RbBiO3 (P3), compare: structure; DFT (LDA); LDA equilibrium volume 17.83 Å³ per atom; formation energy in the local density approximation -1.386 eV per atom